compound; space group; case; method; result
Ca2BiF; P21/c; -; Boltzmann equation in r2SCAN; "share of the lattice thermal conductivity that is tunnelling between modes at 300 K by the Boltzmann equation in r2SCAN 13.98 %; ratio of the best direction's lattice thermal conductivity to the worst's at 300 K by the Boltzmann equation in r2SCAN 1.28; lattice thermal conductivity in its worst direction at 300 K by the Boltzmann equation in r2SCAN 1.15 W/(m K); mean width of the phonons, as a share of their frequency, at 300 K by the Boltzmann equation in r2SCAN 4.13 %; mean lattice thermal conductivity at 300 K by the Boltzmann equation in r2SCAN 1.31 W/(m K)"
BiMg2VO6; Pnma; -; a fit to the RPA's screening (on r2SCAN's bands); inverse range of the screening 1.32 Å⁻¹
Sc3AlO6; R-3, rhombohedral; -; Boltzmann equation in r2SCAN; "share of the lattice thermal conductivity that is tunnelling between modes at 300 K by the Boltzmann equation in r2SCAN 4.50 %; ratio of the best direction's lattice thermal conductivity to the worst's at 300 K by the Boltzmann equation in r2SCAN 1.13; lattice thermal conductivity in its worst direction at 300 K by the Boltzmann equation in r2SCAN 16.09 W/(m K); mean width of the phonons, as a share of their frequency, at 300 K by the Boltzmann equation in r2SCAN 1.11 %; mean lattice thermal conductivity at 300 K by the Boltzmann equation in r2SCAN 17.51 W/(m K); mean lattice thermal conductivity in r2SCAN at 300 K in grains of 20 nm 6.03 W/(m K)"
SrZnAs2O7; P21/c, monoclinic; -; DD-RSH-CAM with spin-orbit coupling; computed band gap 7.52 eV
BaMnS2; Pnma, orthorhombic; -; r2SCAN; "depth of absorption at 30.4 nm by TDDFT 69.8 nm; depth of absorption at 58.4 nm by TDDFT 8.7 nm; reflectance at 30.4 nm by TDDFT 0.38 %; reflectance at 58.4 nm by TDDFT 12.2 %"
SnSb3; Im-3m, cubic; -; r2SCAN+rVV10; bulk modulus 62 GPa
ScAsO3; R3m; -; r2SCAN; "density 3.84 g/cm³; energy above competing phases 29 meV/atom; cohesive energy 5.62 eV/atom"
NiPdGe2 (11-1) surface; P21/m, monoclinic; spin-restricted; r2SCAN; surface energy 1.19 J/m2
BaGa2SiSe6; P1; temperature: 300, mass of: Ba, mass: 24.0; Boltzmann equation in the hybrid HSE06, with Ba's mass set to 24; "share of the lattice thermal conductivity that is tunnelling between modes at 300 K by the Boltzmann equation in HSE06, with one element's mass changed 14.66 %; share of the heat-carrying phonons' scattering that is by four-phonon collisions at 300 K by the Boltzmann equation in HSE06, with one element's mass changed 11.1 %; free path beyond which half of the heat is carried at 300 K by the Boltzmann equation in HSE06, with one element's mass changed 15.2 nm; lattice thermal conductivity along a at 300 K by the Boltzmann equation in HSE06, with one element's mass changed 0.86 W/(m K); lattice thermal conductivity along b at 300 K by the Boltzmann equation in HSE06, with one element's mass changed 0.88 W/(m K); lattice thermal conductivity along c at 300 K by the Boltzmann equation in HSE06, with one element's mass changed 0.91 W/(m K)"
SrAu3In3; Pmmn; -; Eliashberg theory (on r2SCAN's linear response, with PBEsol's spin-orbit correction); "Sommerfeld coefficient γ in r2SCAN, with any correction for spin-orbit coupling 8.11 mJ/(mol K²); superconducting temperature by anisotropic Eliashberg theory in r2SCAN, with any correction for spin-orbit coupling 0.3 K; electron-phonon coupling λ 0.44; superconducting temperature by isotropic Eliashberg theory in r2SCAN, with any correction for spin-orbit coupling 0.3 K; London penetration depth without defects in r2SCAN, with any correction for spin-orbit coupling 54 nm; coherence length without defects in r2SCAN, with any correction for spin-orbit coupling 2458 nm"
ZrOS; P213, cubic; -; r2SCANh; static dielectric constant 16.3
Mg3Se2S; Cc, monoclinic; temperature: 300; Boltzmann equation in the hybrid HSE06; "mean lattice thermal conductivity at 300 K by the Boltzmann equation in HSE06 12.32 W/(m K); lattice thermal conductivity in its worst direction at 300 K by the Boltzmann equation in HSE06 11.07 W/(m K); ratio of the best direction's lattice thermal conductivity to the worst's at 300 K by the Boltzmann equation in HSE06 1.22; mean width of the phonons, as a share of their frequency, at 300 K by the Boltzmann equation in HSE06 0.78 %"